DFT results

1. AuPt6W [P4/mmm], copper on the gold site (Cu_Au), 1 in 4: r2SCAN meta-GGA density of electronic states g(E) within roughly 0.4 eV on either side of the Fermi level 0.690 states/eV per atom
2. SnIn8Ca2 [Cmmm]: optPBE-vdW density of electronic states g(E) within roughly 0.4 eV on either side of the Fermi level 0.508 states/eV per atom
3. Pd5Au [C2/m]: r2SCAN meta-GGA density of electronic states g(E) within roughly 0.4 eV on either side of the Fermi level 1.518 states/eV per atom
4. Al2W3Ti3 [R32], tantalum on the tungsten site (Ta_W), 1 in 12: r2SCAN+SOC density of electronic states g(E) within roughly 0.4 eV on either side of the Fermi level 0.982 states/eV per atom
5. TiTa3Mo4 [P4/mmm], Zr substituting for Ta (site 2 of 3), 1 in 12: DFT (PBEsol) density of electronic states g(E) within roughly 0.4 eV on either side of the Fermi level 1.028 states/eV per atom
6. NbTa2Hf3C6 [P3m1]: BLYP density of electronic states g(E) within roughly 0.4 eV on either side of the Fermi level 0.259 states/eV per atom
7. Hf3Zr2Se6Te4 [P3m1]: optB88-vdW density of electronic states g(E) within roughly 0.4 eV on either side of the Fermi level 0.233 states/eV per atom
8. AlAgAu14 [P4/mmm], neutral aluminum-on-gold antisite defect (Al_Au) (site 3 of 5), 32-atom cell: HSE06 hybrid DFT density of electronic states g(E) within roughly 0.4 eV on either side of the Fermi level 0.241 states/eV per atom